{"formula": "Σ3 (22-1)/(001)[1-10] asymmetric tilt grain boundary in rock-salt HfN", "xc": "PBEsol + Landauer transport", "remark": "the same calculation in r2SCAN missed its lab check on pure metals' clean boundaries; a lower structure may exist", "area-normalized resistance [fΩ m²]": 1.91, "average probability that an electron coming from the (22-1) grain is reflected [%]": 69.7, "average probability that an electron coming from the (001) grain is reflected [%]": 66.5, "Landauer conductance per unit cross-sectional area [×10¹⁵ S/m²]": 0.3566}
{"formula": "the (31-41) twin boundary in hcp Hf", "xc": "LAK + Landauer transport", "remark": "the same calculation in r2SCAN missed its lab check", "area-normalized resistance [fΩ m²]": 3.91, "mean probability of electron backscattering at the interface [%]": 66.5, "Landauer conductance per unit cross-sectional area [×10¹⁵ S/m²]": 0.1702}
{"formula": "TaN (30-31) twin boundary (WC type)", "xc": "PBEsol + spin-orbit coupling + Landauer transport", "remark": "the same calculation in r2SCAN missed its lab check on pure metals' clean boundaries; sensitive to the cell, as the crystal has few channels; may not be converged", "area-normalized resistance [fΩ m²]": 192, "mean probability of electron backscattering at the interface [%]": 76.7, "Landauer conductance per unit cross-sectional area [×10¹⁵ S/m²]": 0.003999}
{"formula": "CsCl-type RuAl(110) / N-terminated rock-salt TaN(111) (7 atomic planes) / CsCl-type RuAl(110) junction", "case": "listed from the bottom up, matched at 8:12:8 surface cells, strained by up to 3%, each crystal's close-packed rows turned from the last one's by 7° then 7°", "xc": "PBEsol + Landauer transport", "remark": "the same calculation in r2SCAN missed its lab check on sharp joins of pure metals; an idealized interface; a form of nearly equal energy has another resistance; a layer is distorted or partly rebuilt; this functional has a lower form", "area-normalized resistance [fΩ m²]": 23.8, "mean probability of electron backscattering at the interface [%]": 97.0, "Landauer conductance per unit cross-sectional area [×10¹⁵ S/m²]": 0.04078}
{"formula": "Mo-terminated A15 Mo3Si(001) / 7 F atoms per nm² / Mo2Si-terminated A15 Mo3Si(001) junction", "case": "listed from the bottom up, close-packed rows parallel", "xc": "LAK + Landauer transport", "remark": "the same calculation in r2SCAN missed its lab check on sharp joins of pure metals; an idealized interface; may not be converged; a lower structure may exist", "area-normalized resistance [fΩ m²]": 2.00, "mean probability of electron backscattering at the interface [%]": 62.1, "Landauer conductance per unit cross-sectional area [×10¹⁵ S/m²]": 0.3103}
{"formula": "N-terminated rock-salt TaN(111) / C11b MoSi2(110) junction", "case": "listed from the bottom up, matched at 7:3 surface cells, strained by up to 2.6%, each crystal's close-packed rows turned from the last one's by 19°", "xc": "PBEsol + spin-orbit coupling + Landauer transport", "remark": "the same calculation in r2SCAN missed its lab check on sharp joins of pure metals; an idealized interface; a layer is distorted or partly rebuilt; sensitive to the cell, as the crystal has few channels", "area-normalized resistance [fΩ m²]": 21.3}
{"formula": "fcc Ir(111) / Ir2Si-terminated MnP-type IrSi(101) junction", "case": "listed from the bottom up, matched at 12:3 surface cells, strained by up to 1.8%, close-packed rows parallel", "xc": "LAK + Landauer transport", "remark": "the same calculation in r2SCAN missed its lab check on sharp joins of pure metals; an idealized interface; may not be converged", "area-normalized resistance [fΩ m²]": 6.42, "mean reflection coefficient for electrons arriving from the bottom Ir layer [%]": 93.8, "mean electron reflection probability, upper IrSi side [%]": 49.5, "Landauer conductance per unit cross-sectional area [×10¹⁵ S/m²]": 0.1117}